We ran HSE06 on Cs2UI5Cl (I4mm) and found that its largest magnitude of the magnetisation integrated over one U-centred atomic sphere is 1.92 Bohr magnetons.

When tetragonal Ni5SiS2 (I4/mmm) is calculated with HSE06, the largest magnitude of the magnetisation integrated over one Ni-centred atomic sphere is 0.67 Bohr magnetons.

We ran HSE06 on trigonal V2AgCsCl8 (P-3) and found that its largest magnitude of the magnetisation integrated over one V-centred atomic sphere is 1.66 Bohr magnetons.

We ran HSE06 on rhombohedral CoTl6Cl8 (R-3m) and found that its largest magnitude of the magnetisation integrated over one Co-centred atomic sphere is 2.71 Bohr magnetons.

When trigonal Mn2BaCs3F9 (P-3m1) is calculated with HSE06, the largest magnitude of the magnetisation integrated over one Mn-centred atomic sphere is 4.26 Bohr magnetons.

When orthorhombic RhCuLi2F8 (Cmmm) is calculated with HSE06, the largest magnitude of the magnetisation integrated over one Cu-centred atomic sphere is 0.81 Bohr magnetons and the largest magnitude of the magnetisation integrated over one Rh-centred atomic sphere is 0.61 Bohr magnetons.

When monoclinic Co2P2O7·2H2O (P21/c) is calculated with HSE06, the largest magnitude of the magnetisation integrated over one Co-centred atomic sphere is 2.65 Bohr magnetons.

When cubic NiMg3O4 (Pm-3m) is calculated with HSE06, the largest magnitude of the magnetisation integrated over one Ni-centred atomic sphere is 1.67 Bohr magnetons.

When triclinic Cr2MnCsO8 (P-1) is calculated with HSE06, the largest magnitude of the magnetisation integrated over one Mn-centred atomic sphere is 3.27 Bohr magnetons.

When monoclinic VFeZnO4 (C2/m) is calculated with HSE06, the largest magnitude of the magnetisation integrated over one Fe-centred atomic sphere is 4.03 Bohr magnetons, the largest magnitude of the magnetisation integrated over one V-centred atomic sphere is 1.52 Bohr magnetons and the largest magnitude of the magnetisation integrated over one O-centred atomic sphere is 0.20 Bohr magnetons.

When trigonal V3Fr3O8 (P-3m1) is calculated with HSE06, the largest magnitude of the magnetisation integrated over one V-centred atomic sphere is 1.54 Bohr magnetons.

We ran HSE06 on trigonal AcB12H12 (P31c) and found that its largest magnitude of the magnetisation integrated over one Ac-centred atomic sphere is 0.12 Bohr magnetons.